Simulation summary

Cu6PS5Br (R3c) by DFT-HSE06 -> formation enthalpy -0.41 eV atom⁻¹
Zr2N2S (P-3m1) by DFT-PBE -> formation enthalpy -1.69 eV atom⁻¹
CoIr3 (Pm-3m) by DFT-r2SCAN -> formation enthalpy 0.04 eV atom⁻¹
Na2CrCl4 (Ibam) by r²SCAN+U -> formation enthalpy -1.69 eV atom⁻¹
K2AgCuF6 (P21/m) by DFT-r2SCAN -> formation enthalpy -2.23 eV atom⁻¹
BaZn2Sb2 (P-3m1) by DFT-r2SCAN -> formation enthalpy -0.63 eV atom⁻¹
Ni12Zn2P7 (P-6) by DFT-r2SCAN -> formation enthalpy -0.41 eV atom⁻¹
LuBiCl6 (P21/m) by r²SCAN+D4 -> formation enthalpy -1.86 eV atom⁻¹
MnFeO(AsO4) (C2/c) by r²SCAN+U -> formation enthalpy -1.69 eV atom⁻¹
Cu2FeO3 (Cmc21) by DFT-r2SCAN -> formation enthalpy -0.94 eV atom⁻¹
DyMo6S8 (R-3) by DFT-r2SCAN -> formation enthalpy -1.07 eV atom⁻¹
Co3MnO4 (I-42m) by r²SCAN+U -> formation enthalpy -1.42 eV atom⁻¹
OsAl2 (I4/mmm) by DFT-PBE -> formation enthalpy -0.54 eV atom⁻¹
MgNi3B2 (P6/mmm) by DFT-r2SCAN -> formation enthalpy -0.31 eV atom⁻¹
BaCu2Sb2 (I4/mmm) by DFT-r2SCAN -> formation enthalpy -0.54 eV atom⁻¹
AgCa2YSe4 (Cmmm) by r²SCAN+rVV10 -> formation enthalpy -1.86 eV atom⁻¹
CaNH (P21/m) by DFT-PBE -> formation enthalpy -0.77 eV atom⁻¹
CsGaSe3 (P21/c), treated as non-magnetic by r²SCAN+rVV10 -> formation enthalpy -0.94 eV atom⁻¹
K3CrMn2P3 (Pmmn) by DFT-r2SCAN -> formation enthalpy -0.61 eV atom⁻¹
Ca2C6S (R-3m) by r²SCAN+rVV10 -> formation enthalpy -0.56 eV atom⁻¹
FeCrSeO6 (P312) by r²SCAN+U -> formation enthalpy -1.40 eV atom⁻¹
CsLuO2 (P63/mmc) by DFT-HSE06 -> formation enthalpy -2.66 eV atom⁻¹
Li2ThO3 (Cmmm) by DFT-r2SCAN -> formation enthalpy -2.97 eV atom⁻¹
PdBe3B2 (Imm2) by DFT-r2SCAN -> formation enthalpy 0.08 eV atom⁻¹
Ni (Fm-3m) by DFT-r2SCAN -> formation enthalpy 0.00 eV atom⁻¹
schreibersite (Fe2NiP) by DFT-r2SCAN -> formation enthalpy -0.31 eV atom⁻¹
CdMnIn4S8 (R3m) by r²SCAN+rVV10 -> formation enthalpy -0.84 eV atom⁻¹
CsCuSe4 (P21) by DFT-r2SCAN -> formation enthalpy -0.51 eV atom⁻¹
YAgSi (P-62m) by DFT-r2SCAN -> formation enthalpy -0.64 eV atom⁻¹
TmNiBeSi (Cmcm) by DFT-PBE -> formation enthalpy -0.55 eV atom⁻¹
LiB3C (P4/mbm) by DFT-r2SCAN -> formation enthalpy -0.22 eV atom⁻¹
SrAgSF (P4bm) by r²SCAN+rVV10 -> formation enthalpy -2.30 eV atom⁻¹